Q: What does DFT-PBE give for a neutral Li vacancy in Li2TaNbO6 [Amm2] (30-atom cell)?
A: The avg. 1NN radial relaxation around the defect (+ outward, − inward) is 0.164 angstrom and the maximum host-atom displacement is 0.269 angstrom.

Task: estimate the DFT-r2SCAN result for a neutral carbon vacancy (site 7 of 8) in HfSi7C8 [Pm, monoclinic] (32-atom cell).
Answer: avg. 1NN radial relaxation around the defect (+ outward, − inward) 0.004 angstrom and maximum host-atom displacement 0.354 angstrom

Q: What does DFT-PBEsol give for a neutral antimony-on-magnesium antisite (site 5 of 7) in Mg14SnSb [Amm2, orthorhombic] (32-atom cell)?
A: The avg. 1NN radial relaxation around the defect (+ outward, − inward) is 0.026 angstrom and the maximum host-atom displacement is 0.202 angstrom.

Task: estimate the DFT-PBE result for a neutral phosphorus-on-gallium antisite in GaP [R-3m, rhombohedral] (28-atom cell).
Answer: avg. 1NN radial relaxation around the defect (+ outward, − inward) 0.045 angstrom and maximum host-atom displacement 0.140 angstrom

Task: estimate the DFT-PBEsol result for a neutral antimony-on-aluminum antisite in AlSb [Cmcm, orthorhombic] (32-atom cell).
Answer: avg. 1NN radial relaxation around the defect (+ outward, − inward) 0.120 angstrom and maximum host-atom displacement 0.179 angstrom

Q: What does DFT-PBE give for a neutral indium vacancy in CuAl2-type AgIn2 (24-atom cell)?
A: The avg. 1NN radial relaxation around the defect (+ outward, − inward) is 0.039 angstrom and the maximum host-atom displacement is 0.159 angstrom.

Q: What does DFT-PBE give for a neutral copper vacancy in ordered CuAl0.5Ga0.5O2 [P-3m1, trigonal] (32-atom cell)?
A: The avg. 1NN radial relaxation around the defect (+ outward, − inward) is 0.053 angstrom and the maximum host-atom displacement is 0.059 angstrom.

Q: What does DFT-PBE give for a neutral germanium-on-silicon antisite (next to 2 C) in ordered SnSi1.5Ge0.5C2 [Cm, monoclinic] (30-atom cell)?
A: The avg. 1NN radial relaxation around the defect (+ outward, − inward) is 0.076 angstrom and the maximum host-atom displacement is 0.083 angstrom.